DFT results

Compound & Symmetry & System & Functional & Remark & A(⁹¹Zr) principal value (smallest in magnitude) [MHz] & ⁹¹Zr principal hyperfine coupling constant of intermediate magnitude [MHz] & A(⁹¹Zr) principal value (largest in magnitude) [MHz] \\
\hline
ZrHfO$_4$ & Pc & defect pair of an O-site vacancy and W replacing Hf, polar orthorhombic phase, Hf and Zr in alternate (001) planes, charge -1, spin 1/2, on the O site with 1 Hf and 2 Zr at a mean 2.11 Å, about C1 symmetry, nucleus: Zr with 6 O at 2.02 to 2.27 Å, 3.1 Å from the atom with the most spin & DFT-HSE06 & hardly checked against measurements for such a metal; this charge is never the stable one; the ground state is unsure; the isotropic part is numerically unsure by about 3 MHz; the isotropic part lacks core polarization & 0.40 & 4.21 & 7.26 \\